Calculated properties

Crystal  Symmetry  Case  Theory  Remark  ΔHf [eV atom⁻¹]  lab value
Fe3TiV2  P-3m1  -  PBEsol  -  -0.26  -
Cd2Mg3S3Se3Zn  P31m  -  rSCAN  doubtful: it includes the strain energy of another functional's geometry  -1.19  -
AlAsGaIn2P3  Cm  -  r2SCAN  doubtful: it includes the strain energy of another functional's geometry  -0.48  -
C2MoSi  P6_3mc  -  PET-OMAD-S (machine-learned potential)  -  0.27  -
GeSiTi  F222  -  PBE  -  -0.46  -
CsCl-type potassium iodide  -  -  PBE  -  -1.54  KI (Fm-3m): formation enthalpy -327.9 kJ/mol (298 K)
B2Mo2P2TaW3  Pm  -  TPSS  doubtful: it includes the strain energy of another functional's geometry  -0.30  -
NiRu  P4/mmm  -  PBE  -  0.16  -
lithium aluminium hydride  P-43m  -  AM05  doubtful: it includes the strain energy of another functional's geometry  -0.06  LiAlH4 (P21/c): formation enthalpy -116.3 kJ/mol (298.15 K)
PtSeTe  P3m1  -  PET-OMAD-S (machine-learned potential)  doubtful: it includes the strain energy of another functional's geometry  -0.38  -
ordered W0.5Mo0.5Se2  Cc  atomically thin sheet, number of layers: 1  PBE+D3(BJ)  -  -0.51  -
Sb4AsPS4  Cm  -  PBEsol  -  -0.18  -
MgCdSn2O6  R3  -  PBEsol  -  -1.83  -
SeTeZr  P3m1  atomically thin sheet, number of layers: 1  r2SCAN  doubtful: it includes the strain energy of another functional's geometry  -1.29  -
CdGaInS4  Ama2  -  PET-MAD-S 1.6 (machine-learned potential)  -  -0.83  -
sphalerite-type cadmium selenide  -  -  PBEsol  -  -0.56  CdSe (P63mc): formation enthalpy -136.1 kJ/mol (298 K)